| compound | symmetry | functional | result |
|---|---|---|---|
| Ca4SbSe2Cl | I4/mmm | BLYP | heat of formation -1.87 eV/atom |
| Br1 F2 Na1 | R-3m | r2SCAN meta-GGA | average volume per atom 17.9 Å^3/atom |